{"formula": "hydroxylated (101) face of α-cristobalite SiO2 with 4.9 OH nm⁻² present as single silanols", "case": "band of the rock of CH3 bonded to Si (mixed with the antisymmetric Si-C stretch of CH3 bonded to Si; the 2nd highest in wavenumber of 3 such; 2 modes per cell) at the reacting site before the step O-SiMe3* + SiH2(NEt2)2 → O-SiH2(NEt2)* + SiMe3(NEt2) (earlier: SiMe3(NMe2) binds at O-H and loses NMe2 as HNMe2), cell area 1.6 nm²", "xc": "rev-vdW-DF2", "remark": "not checked against measurements", "surface-normal component of the infrared intensity per cell [km/mol]": 0.2}